Calculated properties

crystal, case, method, remark, result
a free-standing (111) film of 5 cation layers cut from polar orthorhombic (Pca21) HfO2, "polar axis c, at +1.5% biaxial strain, with 1 × (OH⁻ added on the positive face and H⁺ added on the negative face) per 46 Å² cell", r²SCAN+rVV10, not checked against measurements, mean bond length in cation layer 1 (counted from the polarization's positive face) 2.129 Å; mean bond length in cation layer 2 (counted from the polarization's positive face) 2.137 Å; mean bond length in cation layer 3 (counted from the polarization's positive face) 2.140 Å; mean bond length in cation layer 4 (counted from the polarization's positive face) 2.139 Å; mean bond length in cation layer 5 (counted from the polarization's positive face) 2.117 Å
a free-standing (001) film of 6 cation layers cut from tetragonal (P42/nmc) ZrO2, "indexed on a 3.6 × 3.6 × 5.2 Å cell, with 2 HF taken up on each face per 26 Å² cell", r²SCAN+rVV10, not checked against measurements; it may have no barrier to the lower form; only metastable, "mean bond length in cation layer 1 (counted from the surface, mean of both faces) 2.122 Å; mean bond length in cation layer 2 (counted from the surface, mean of both faces) 2.162 Å; mean bond length in cation layer 3 (counted from the surface, mean of both faces) 2.171 Å"
a free-standing (100) film of 3 cation layers cut from brookite (Pbca) TiO2, "indexed on a 9.2 × 5.4 × 5.1 Å cell, bare", r²SCAN+rVV10, not checked against measurements, mean bond length in cation layer 1 (counted from the face with the higher vacuum level) 1.861 Å; mean bond length in cation layer 2 (counted from the face with the higher vacuum level) 1.935 Å; mean bond length in cation layer 3 (counted from the face with the higher vacuum level) 1.852 Å
unsupported slab model of β-Ga2O3(100) built from 6 cation layers of the C2/m crystal, "indices based on a 12.2 × 3.0 × 5.8 Å unit cell, 2×1 supercell, coverage of 4 H2O per 35 Å² on each side", r²SCAN+rVV10, not checked against measurements, "mean bond length in cation layer 1 (counted from the surface, mean of both faces) 1.922 Å; mean bond length in cation layer 2 (counted from the surface, mean of both faces) 1.931 Å; mean bond length in cation layer 3 (counted from the surface, mean of both faces) 1.929 Å"
a free-standing (101) film of 6 cation layers cut from rutile (P42/mnm) GeO2, "2×1 cell, with 2 H2O taken up on each face per 46 Å² cell", r²SCAN+rVV10, not checked against measurements, "mean bond length in cation layer 1 (counted from the surface, mean of both faces) 1.875 Å; mean bond length in cation layer 2 (counted from the surface, mean of both faces) 1.887 Å; mean bond length in cation layer 3 (counted from the surface, mean of both faces) 1.887 Å"
"slab model of the orthorhombic Pca21 Hf0.5Zr0.5O2 (010) surface (free-standing, 12 cation layers)", "polar axis along c, alternating Hf and Zr planes, clean surfaces", r²SCAN+rVV10, not checked against measurements, "mean bond length in cation layer 1 (counted from the surface, mean of both faces) 2.080 Å; mean bond length in cation layer 2 (counted from the surface, mean of both faces) 2.136 Å; mean bond length in cation layer 3 (counted from the surface, mean of both faces) 2.144 Å; mean bond length in cation layer 4 (counted from the surface, mean of both faces) 2.139 Å; mean bond length in cation layer 5 (counted from the surface, mean of both faces) 2.139 Å; mean bond length in cation layer 6 (counted from the surface, mean of both faces) 2.139 Å"
"a free-standing (100) film of 6 cation layers cut from cubic (fluorite, Fm-3m) CeO2", with 2 H2O taken up on each face per 29 Å² cell, r²SCAN+rVV10, not checked against measurements, "mean bond length in cation layer 1 (counted from the surface, mean of both faces) 2.356 Å; mean bond length in cation layer 2 (counted from the surface, mean of both faces) 2.347 Å; mean bond length in cation layer 3 (counted from the surface, mean of both faces) 2.350 Å"
"unsupported w-AlN(0001) film (P6_3mc, 3 cation layers)", "bare, faces named by its polarization as cut", r²SCAN+rVV10, "not checked against measurements; the film left that phase as it relaxed, and what it became depends on the search", mean bond length in cation layer 1 (counted from the polarization's positive face) 1.811 Å; mean bond length in cation layer 2 (counted from the polarization's positive face) 1.811 Å; mean bond length in cation layer 3 (counted from the polarization's positive face) 1.811 Å
unsupported (100) slab of rutile SnO2 (space group P42/mnm) containing 4 cation layers, before adsorption, r²SCAN+rVV10, not checked against measurements, "mean bond length in cation layer 1 (counted from the surface, mean of both faces) 2.046 Å; mean bond length in cation layer 2 (counted from the surface, mean of both faces) 2.061 Å"